DFT results

formula & space group & system & functional & nearest-neighbour distance of Li in the bulk, charge state +1 [Å] & Löwdin charge of Li in the bulk, charge state +1 [e] \\
\hline
GaP & #216 & Li_i at the Ga core of the perfect 60° dislocation, Burgers vector 1/2⟨110⟩, line along ⟨110⟩, glide plane (111), core structure: glide set, with a 5/7 ring and a single period, one defect per 15.4 Å of line & r²SCAN & 2.39 & 0.77 \\
Si & #227 & interstitial lithium atom at the Frank partial dislocation bounding an extrinsic stacking fault, Burgers vector 1/3⟨111⟩, line along ⟨110⟩, fault plane (111), core structure: 5/7 ring, with every atom fourfold, one defect per 15.4 Å of line & r²SCAN & 2.44 & 0.75 \\